Simulation summary

cubic perovskite SrSiO3 (biaxial ε∥ = -0.5%, (001) plane) was studied in TASK, where its electron effective mass m* equals 0.36 mₑ.
Within HSE06+D3, AuCN (P6mm) is found to have an electron effective mass m* of 0.27 mₑ.
MgCdZnSe3 (P63mc) was studied in HSE12, where its electron effective mass m* equals 0.15 mₑ.
C4H9PO4Se (Pc) was studied in optB88-vdW, where its electron effective mass m* equals 2.72 mₑ.
Within DFT (r2SCAN), MnSrNa2P2O8 (P-3m1) (in the Na2BaMnP2O8 lattice) is found to have an electron effective mass m* of 0.83 mₑ.
Within DFT (r2SCAN), AgCuSc2Te4 (Ima2) is found to have an electron effective mass m* of 0.53 mₑ.
HfCa2S4 (Pbam) (in the Sr2HfS4 lattice) was studied in DFT-PBEsol, where its electron effective mass m* equals 0.54 mₑ.
C6H3Cl2NO2 (P21/m) (at 6 GPa) was studied in SOGGA, where its electron effective mass m* equals 1.75 mₑ.
Ag2O3 (Fdd2) (biaxial ε∥ = +1%, (100) plane) was studied in DFT-PBEsol, where its electron effective mass m* equals 0.90 mₑ.
CCl3F3Ge (C2/m) was studied in r2SCAN+D3(BJ) (remark: doubtful), where its electron effective mass m* equals 2.37 mₑ.
Within DFT (r2SCAN), Zn7S3Se4 (Imm2) (biaxial ε∥ = +0.5%, (001) plane) is found to have an electron effective mass m* of 0.15 mₑ.
Within DFT (LDA), PbCdSSe (R3m) is found to have an electron effective mass m* of 0.54 mₑ.
Within r2SCAN+D3(BJ), C5H5NO (P41212) (at 4 GPa) (remark: doubtful) is found to have an electron effective mass m* of 2.27 mₑ.
GaSc3Se3S3 (R3) was studied in MS0, where its electron effective mass m* equals 1.00 mₑ.
orthorhombic GeS (Pnma) (+3.6% shear strain between [100] and [010]) was studied in rev-vdW-DF2, where its electron effective mass m* equals 0.26 mₑ.
In experiments on unstrained ZnS (hexagonal (C6v)), the electron mass is 0.28 m_e (single crystal). Within hybrid DFT (HSE06), 15R-ZnS (+1.5% [0001] uniaxial strain, lateral dimensions fixed) is found to have an electron effective mass m* of 0.20 mₑ.
Within DFT (r2SCAN), SnBa4Br10 (I4/m) is found to have an electron effective mass m* of 1.43 mₑ.
C9H5N (P-1) (at 2 GPa) was studied in DFT (LDA) (remark: doubtful), where its electron effective mass m* equals 2.58 mₑ.
ordered Ga2.5Al0.5BN4 (P3m1) (at 12 GPa) was studied in DFT-PBEsol, where its electron effective mass m* equals 0.35 mₑ.
wolframite-type GaTaO4 (P2/c) (+1% biaxial strain in the (001) plane) was studied in DFT-PBEsol, where its electron effective mass m* equals 0.90 mₑ.
Within DFT (r2SCAN), Sn2HfSrO6 (F-43m) (remark: doubtful) is found to have an electron effective mass m* of 0.37 mₑ.
Be2HgZn2Se5 (R3m) was studied in DFT-PBEsol, where its electron effective mass m* equals 0.11 mₑ.
C8H21NO4Se (P-1) was studied in rVV10 (remark: doubtful), where its electron effective mass m* equals 2.15 mₑ.
Within MS0, V2Hf2O7 (C2/m) is found to have an electron effective mass m* of 1.32 mₑ.
In experiments on SnS (Pnma), the electron mass is 0.45 m_e (density-of-states, approximate). Within hybrid DFT (HSE06), SnS (P21/m) is found to have an electron effective mass m* of 0.22 mₑ.
Within DFT-PBEsol, VGdO4 (I41/amd) (biaxial ε∥ = -1.5%, (100) plane) is found to have an electron effective mass m* of 1.01 mₑ.
Within DFT (r2SCAN), Fr2NiF6 (Fm-3m) (-0.75% biaxial strain in the (001) plane) (remark: doubtful) is found to have an electron effective mass m* of 5.49 mₑ.
Within TASK, Ga2CaS4 (I4/m) is found to have an electron effective mass m* of 0.63 mₑ.
Within PBEsol+D3(BJ), TeP2O6F2 (P-3) is found to have an electron effective mass m* of 1.23 mₑ.
Tl2SCl4Br2 (I4/mmm) was studied in DFT-PBEsol, where its electron effective mass m* equals 0.43 mₑ.
Within WC, NaScTi2O6 (R3) (remark: doubtful) is found to have an electron effective mass m* of 1.62 mₑ.
Within PBEsol+D3(BJ), CdSnO3 (R32) (on the lattice of ZnSnO3) is found to have an electron effective mass m* of 0.19 mₑ.